Simulation summary

| formula | system | method | ε(2+/+) − Ev [eV] | Ec − ε(2+/+) [eV] |
|---|---|---|---|---|
| rocksalt MgO | Cr(Mg), net spin moment: 2 μB for charge +2, 3 μB for charge +1 | HSE06 | 0.58 | 5.96 |